DFT results

tetragonal HfAl2Mn3 (No. 123), sheared by +3.6% between the [100] and [001] axes | LDA | magnetic moment: 0.89 μB per atom
cubic Ba2CrSbO6 (No. 225), -0.75% isotropic strain within the (111) plane | TASK | magnetic moment: 0.30 μB per atom
tetragonal La2Cr2O3S2 (No. 139) | PBEsol+U (remark: not the ground state) | magnetic moment: 0.89 μB per atom
tetragonal Ag3UO4 (No. 139) | LDA+U | magnetic moment: 0.13 μB per atom
VGaF6 (R-3), +0.75% biaxial strain in the (0001) plane | HSE12s | magnetic moment: 0.25 μB per atom
monoclinic Mn2AuC (No. 12) | r²SCAN+rVV10 | magnetic moment: 1.41 μB per atom
hexagonal Co5PtCu6 (No. 189) | PBEsol | magnetic moment: 0.67 μB per atom
VFeIrPt (Pmmm) | r²SCAN-L (remark: doubtful) | magnetic moment: 0.43 μB per atom
cubic Fe3PdO (No. 221), lattice fixed to that of Fe3PdN | HSE12 | magnetic moment: 2.08 μB per atom
tetragonal PtFe2Pd (No. 123) | mBEEF | magnetic moment: 1.76 μB per atom
rhombohedral MnMoF6 (No. 148) | HSE06 | magnetic moment: 0.88 μB per atom
tetragonal Pt8NiPd (No. 83) | PBEsol | magnetic moment: 0.14 μB per atom
NiSb2 (Fm-3m), on the lattice of PtSb2 | optB88-vdW | magnetic moment: 0.00 μB per atom
orthorhombic Y2Co4SiGeAs2 (No. 38) | OFR2 | magnetic moment: 0.26 μB per atom
zinc-blende MnTe | optB88-vdW (remark: not the ground state) | magnetic moment: 2.45 μB per atom
rhombohedral VCrO2 (No. 166), lattice fixed to that of VMoO2 | r2SCAN | magnetic moment: 1.22 μB per atom